DFT results

CdSb [Pbca], (001) surface, 17.1 Å film by DFT-r2SCAN => ionization potential 4.6 eV